First-principles data

Al0.67Sc0.33N with 16.7% cation-site Y doping in the layered-hexagonal (h-BN-type) phase, layers held planar, clamped to the wurtzite phase's (0001) plane at +1% biaxial strain, one quasi-random Al24Sc16Y8N48 cell; r2SCAN+rVV10; effective coordination number (ECN) of Al 3.6; average bond length of Al 1.912 angstrom; effective coordination number (ECN) of Sc 4.5; average bond length of Sc 2.101 angstrom; effective coordination number (ECN) of Y 4.7; average bond length of Y 2.223 angstrom
the gas-phase protolysis WBr5 + CH3CH2OH → W(CH3CH2O)Br4 + HBr; PBE0-D3(BJ)//ωB97X-D3(BJ) (remark: the same calculation in ωB97M-V missed its lab check on activation energies; strong spin-orbit coupling is left out); enthalpy of the doublet transition state relative to the separated reactants at 298 K -11.8 kJ/mol
near-interfacial nitrogen vacancy in the Si3N4/Si(111) system, 4.5 Å into the amorphous Si3N4 from interface 1, at a site bonded to 3 Si; HSE06 (remark: one site in one model; a metastable level; this method missed its lab check); ε(+1/0) − E_VBM, Si 0.49 eV; EC − Et (+1/0, Si) 0.64 eV; E(+1/0) − EV, with EV of amorphous Si3N4 1.95 eV; separation between the amorphous Si3N4 conduction-band edge and the +1/0 trap level, EC − Et 2.49 eV
reaction of Mo(CH2CHCH2)4 with N2H4 to form Mo(CH2CHCH2)3(NH2NH) and CH3CHCH2 in the gas phase; ωB97M-V//ωB97X-D3(BJ); Eckart transmission coefficient for the highest-energy transition state at 100 °C 3.1; Eckart transmission coefficient for the highest-energy transition state at 200 °C 1.9; Eckart transmission coefficient for the highest-energy transition state at 300 °C 1.5; Eckart transmission coefficient for the highest-energy transition state at 400 °C 1.4
SiHCl3* → SiCl3* + H* on F-precovered, Si-terminated tetragonal MoSi2(112) (16.9 F/nm²), 1.24 nm² cell; harmonic transition-state theory on RPBE//rev-vdW-DF2 (remark: the surface itself rearranges; the layer rearranges into a higher form than its reference, and a lower one may exist; the layer has a lower arrangement that the search missed; may include a further rebuilding of the surface; further bonds break past the saddle); common logarithm of the rate constant of the back reaction in s⁻¹ per site, at 300 °C and unit coverages -7.7
copper dialuminide (CuAl2) (space group I4/mcm), Ti_Al-N_i pair, θ phase structure, 96-site supercell, 4.54 Å apart, sharing no host neighbours, N beside 4 Al; r²SCAN; change in relaxation volume upon pair formation 0.0 Å^3; maximum displacement d_max of the host atoms 0.17 angstrom; Bader charge on Ti 1.14 e; shortest titanium-copper distance 2.63 angstrom; displacement of Ti from the ideal lattice site 0.17 angstrom; Bader charge on N -2.41 e
platinum dialuminide (PtAl2) (space group Fm-3m), fluorite-type structure, under a constant hydrostatic tension of 2 GPa, in tension along [100], other stresses relaxed, stress and strain counted from the hydrostatic state; GGA-PBEsol (remark: past the first instability in r2SCAN); Cauchy stress at 10% tensile strain 7.69 GPa; Cauchy stress at 12.5% tensile strain 9.34 GPa; Cauchy stress at 15% tensile strain 11.3 GPa; Cauchy stress at 17.5% tensile strain 13.3 GPa; Cauchy stress at 20% tensile strain 15.3 GPa; Cauchy stress at 22.5% tensile strain 17.6 GPa
bare a-Al2O3 surface, Si atom (in C3H9Si; bonded to 3 C, and to O of the surface) of reacted SiMe3Cl (split into C3H9Si (on O) and Cl (on Al)), coverage 0.90 per nm²; HSE06 ΔSCF on r2SCAN+rVV10 geometries (remark: its lab check passed, but had no case like this; one small patch, and a learned potential made the glass; other products may be lower); Si 2p3/2 core-level binding energy (CLBE, from the surface's pre-adsorption vacuum level, aligned to one measured peak) 106.68 eV
clean GaN(10-10), C atom (in C8H13Pt; bonded to 3 H and Pt; one of 2 alike) of reacted Pt(MeCp)Me3 (split into C8H13Pt (on Ga and N) and CH3 (on Ga)), coverage 1.01 per nm²; r2SCAN ΔSCF on r2SCAN+rVV10 geometries (remark: its lab check passed, but had no case like this; other products may be lower); C 1s core-level binding energy (CLBE, from the surface's pre-adsorption vacuum level, aligned to one measured peak) 288.89 eV
the reaction Ir(cyclo[CCH2CH2CHCHCH2CH2CH])(EtCp)* → Ir(EtCp)* + cyclo[CCH2CH2CHCHCH2CH2CH]* on Ir(100); harmonic transition-state theory on RPBE//rev-vdW-DF2 (remark: an adsorbate's ring lies on the surface, and has nearly left its metal; the saddle has no imaginary mode on a rigid slab; the barrier may be too low, as DFT didn't follow the whole path); lg(k_fwd/s⁻¹) at 200 °C 3.2; lg(k_fwd/s⁻¹) at 300 °C 4.9; lg(k_fwd/s⁻¹) at 400 °C 6.0
P-doped SnO2 (P42/mnm, 2.08% of Sn sites substituted, 5.7×10²⁰ cm⁻³), periodic array of neutral dopants, at the undoped r2SCAN lattice, no spin-orbit coupling; TASK on r2SCAN geometries (remark: the same calculation in HSE06 missed its lab check); increase in the optical gap ΔEg,opt (undoped host, rigid bands, equal electron density) 0.956 eV; electron optical mass (pristine host, rigid-band model, same carrier concentration) 0.358 m_e; unscreened plasma energy of the undoped host in the rigid-band approximation at the same electron concentration 1.49 eV
monoclinic zirconium(IV) oxide (space group P2_1/c), nitrogen–titanium defect pair (N_O–Ti_Zr), charge +2, spin 1/2, on the O site with 3 Zr at a mean 2.09 Å, about C1 symmetry, nucleus: N with 1 O at 1.36 Å, 1 Ti at 2.02 Å and 1 Zr at 2.37 Å, part of the defect and with the most spin; r2SCAN on HSE06 geometries (remark: in a test radical the isotropic part was over 25% off the all-electron value); ¹⁴N isotropic hyperfine coupling constant 57.2 MHz; ¹⁴N dipolar HFCC A_dip (A∥ = A_iso + 2A_dip) 40.4 MHz
otherwise H-saturated 3C-SiC(001)-2×1 slab, reaction SiH2Cl* + H* → SiH2* + HCl(g) (elimination from an adsorbed fragment; the group's Cl leaves with the other site's H, and its Si atom bonds to that site) at the two atoms of one dimer (Si-SiH2Cl and Si-H), 1.52 nm² cell; transition-state theory on HSE06-D3(BJ)//r2SCAN+rVV10 (remark: not checked against measurements; a higher saddle may lie on the way; other bonds change too); log10 of k in 1/s for the activated step at a temperature of 1100 °C 3.8; log10 of k in 1/s for the activated step at a temperature of 1350 °C 5.4; log10 of k in 1/s for the activated step at a temperature of 1600 °C 6.5
Q³ α-cristobalite SiO2(101) surface (4.9 SiOH nm⁻²), gain peak (mostly the symmetric C-H stretch of CH3 bonded to C) in the infrared difference spectrum (after less before, reacting groups only, field normal to the surface, 20 cm-1 line width) of the step O-HfCl3* + tBuOH → O-HfCl2(OtBu)* + HCl (earlier: HfCl4 binds at O-H and loses Cl as HCl), 1.6 nm² cell; r2SCAN+rVV10 (remark: not checked against measurements; the product may have lower forms); ΔIIR gained per cell (equal-height single line) 3.4 km/mol
wurtzite CdS (P63mc) with I on 1.39% of the S sites (2.8×10²⁰ cm⁻³), periodic array of neutral dopants, at the undoped r2SCAN+rVV10 lattice, no spin-orbit coupling; r²SCAN (remark: not checked against measurements); carrier group velocity at the Fermi surface divided by that of the pristine host band, corrected for the array's zone folding 1; spectral weight of the band crossing EF after unfolding 99 %; site-projected band weight on I (Fermi surface) 0.6 %; fraction of the band on the replaced host atom prior to doping, at the Fermi surface 0.7 %
Hf (space group P63/mmc), dissolved Au; optB86b-vdW on r2SCAN geometries (remark: the same calculation in r2SCAN missed its lab check on differences between solutes); Q_vac (equilibrium, from the most stable site) 2.99 eV
polar Pca2₁ phase of Hf0.5Zr0.5O2 with 3.12 cat.% Sc and H on 1.56% of anion sites, stress-free, one quasi-random Zr16Hf15ScO63H cell, uniform polarization reversal with oxygen crossing the cation planes, through Pbcm; LDA (remark: the same calculation in r2SCAN+rVV10 missed its lab check; real films switch at far lower fields); homogeneous-switching coercive field from the path's steepest slope, forward 15.9 MV/cm; backward intrinsic coercive field (maximum-slope estimate from the switching path) 15.9 MV/cm
product complex (PC) for the ligand exchange SiF2(CH2CH3)2(g) + Zn(C2H5)2(g) → SiF(CH2CH3)3(g) + Zn(C2H5)F(g), singlet; PW6B95-D3(BJ)//ωB97X-D3(BJ) (remark: not checked against measurements); ΔH(298 K) relative to separated reactants 1.4 kJ/mol
the first intermediate in the aqueous cleavage of the Si-N bond of SiF3-NHSiH3 (a cluster model of silicon nitride) by water, 6 further explicit waters, in pure water, associative path; at this point: adduct; B3LYP-D4/C-PCM; Si–N(leaving group) distance 1.741 angstrom; Si–O bond distance (new bond) 1.674 angstrom; angle between the newly formed bond and the leaving-group bond 123 deg
the aqueous cleavage of the Si-N bond of Si(NH2)(OH)2-NH2 (a cluster model of silicon nitride) by HO2⁻ (keeping its O-O bond), 3 further explicit waters, etchant at 1 mol/L, associative path; ωB97M-V/SMD//B3LYP-D4 (remark: this method missed its lab check; the change with temperature is unreliable; ωB97M-V's Si-N barriers are far below those from measured etch rates); overall free-energy barrier ΔG‡ (80 °C, largest climb from the reactants or any earlier minimum) 44.4 kJ/mol; log10(k_Eyring/s⁻¹) per bond at 80 °C with 1 mol/L etchant 6.3
amorphous multicomponent oxide with In, Ga and Zn cations in a mole ratio of 4:1:1, O atom (bonded to 2 In and 1 Zn; 2.66 Å from the defect) at an O vacancy holding one H (charge -1; as H on metal; the missing O was bonded to 3 In; nearest metals In at 2.0 Å, In at 2.1 Å, In at 2.3 Å, In at 3.1 Å and In at 3.3 Å); r²SCAN (remark: such values missed their lab check; a learned potential made the glass; metals trap two of the electrons, and in HSE06 such forms are almost never as stable as charge +1; includes a lasting rearrangement of the glass); ¹⁷O quadrupole coupling constant (C_Q) 6.20 MHz; asymmetry ηQ of the quadrupole coupling tensor 0.18
trinickel silicide (Ni3Si) (space group Pm-3m), magnesium diffusion by exchange with a vacancy, on Ni's site, paired with a vacancy of Ni, rich limits set by the pure elements or spontaneous vacancies, ignoring other compounds; optB86b-vdW on r2SCAN geometries (remark: the same calculation in r2SCAN missed its lab check; an upper bound; diffusion in real samples may be far faster); diffusion activation energy at the equilibrium vacancy concentration under Ni-rich conditions 2.42 eV; diffusion activation energy at the equilibrium vacancy concentration under Si-rich conditions 1.82 eV
disilicon dinitride oxide (Si2N2O) (space group Cmc2_1), substitutional germanium on the silicon site, net spin 1 μB at charge -1 and 0 μB at charge -2; DD-r2SCAN (remark: one charge is never the lowest (negative U); it has rearranged away from the named sites; the same atoms are lower as another defect; such values missed their lab check); vertical defect-to-conduction-band transition energy, initial charge -2 4.44 eV; photon energy of vertical emission on hole capture at charge -2, if radiative 3.60 eV
rutile-phase TiO2 containing 2 Ga in place of Ti and 1 vacant O site per 8 formula units, lowest arrangement found, (101) film clamped to the lattice of SnO2, space group P1, the ideal rutile cell's axes; LDA (remark: not checked against measurements; for one orientation of the dopants; the film keeps a shear from its dopants' order); lattice parameter a 4.684 angstrom; lattice parameter b 4.725 angstrom; c 2.924 angstrom